Computed values

HfSr2O4 [#55], -3% biaxial strain in the (001) plane; r2SCAN+D3(BJ)-ATM; ΔE vs. the undeformed cell: 21.99 meV/atom; average of the two in-plane principal stresses (tension taken as positive): -8.196 GPa